| crystal | symmetry | theory | remark | mixing energy relative to In2O3 and Al2O3 in the R-3c structure [meV per atom] |
|---|---|---|---|---|
| InAlO3 | R3c, no. 161 | DFT (PBE) | doubtful: it includes the strain energy of another functional's geometry | 50.61 |
| Al3InO6 | R3 | RPBE | doubtful: it includes the strain energy of another functional's geometry | 55.30 |